First-principles data

Cd₅S₂SeTe₂ in R3m, rhombohedral
functional: SevenNet-l3i5 (machine-learned potential)
incompressibility: 41 GPa

In3Al2As4Sb in R3m, (11-20) surface, 6.5 Å film
functional: PET-OMat-S (machine-learned potential)
surface formation energy: 0.5 J m⁻²

Bi4Sb2Te9, sheet
functional: HSE06 hybrid DFT
computed maximum gap around the Fermi energy: 1.180 eV
computed energy separation between the highest filled and lowest empty states: 1.180 eV

SbBN2 in P-3m1, neutral Sb vacancy, 32-atom cell
functional: PBE0
remark: doubtful: the moment doesn't fit the electron count, so bands are partly filled on this k-mesh
computed energy separation between the highest filled and lowest empty states: 0.000 eV
net spin magnetic moment per cell: 2.5 Bohr magnetons
largest on-site spin moment: 0.637 Bohr magnetons

SnGeSe₄ in C2/m, monoclinic, 2D slab, 2-layer
functional: PBE+D3(BJ)
IP: 5.7 eV

SrSnP in P4/nmm, tetragonal, (100) slab, 6.5 Å thick film
functional: r2SCAN meta-GGA
WF: 3.3 eV

ZrSnS₄ in P2/m, monoclinic, 2D slab, 5-layer
functional: r2SCAN+rVV10
IP: 6.8 eV

Nb₂AsP in P1, triclinic
functional: r2SCAN meta-GGA
computed energy separation between the highest filled and lowest empty states: 0.000 eV

Mg₃ZnO₄ in Pm3̄m, cubic, neutral V_Mg, supercell size: 32 atoms
functional: DFT-LDA
remark: doubtful: the moment doesn't fit the electron count, so bands are partly filled on this k-mesh
net spin magnetic moment per cell: 0.844 Bohr magnetons
largest on-site spin moment: 0.064 Bohr magnetons

TaPbSeS in P31m
functional: DFT (PBE)
mixing energy relative to TaPbSe₂ and TaPbS₂ in the P6̄m2 structure: -0.833 meV/atom

fcc nickel
functional: DFT (PBEsol)
remark: doubtful
net magnetic moment μ: 0.6 Bohr magnetons per atom
experimental value: saturation moment per atom 0.6 μB (fcc)

AlGa5As6 in Cm, (010) surface, 6.1 Å film
functional: DFT (PBE)
electron affinity χ: 4.7 eV

pyrite platinum diphosphide, (001) slab, 11.4 Å thick film
functional: HSE06@PBE
remark: doubtful: the step to a band edge, which was taken from another method's bands, may not hold here
IP: 5.6 eV

TlVC₂ in R3m, rhombohedral, neutral Tlᵢ, 28-atom supercell, referenced to the pure elements
functional: BLYP
remark: doubtful: it includes the strain energy of another functional's geometry
formation energy E_f: 3.6 eV

Pb₃S₂Se in Immm, orthorhombic, neutral Pb_Se, supercell size: 30 atoms
functional: DFT (PBEsol)
mean outward relaxation of the nearest neighbours around the defect: 0.038 angstrom
maximum change in position of a host atom: 0.084 angstrom

HfZr₂TiSi₃Ge in Pm, monoclinic
functional: r2SCAN meta-GGA
calculated density: 6.873 g/cm3
mean distance to the closest neighbouring atom: 2.586 angstrom
lattice parameter along the a axis: 5.246 angstrom
lattice parameter b: 3.775 angstrom
c: 6.903 angstrom
conventional-cell β: 90.45 degrees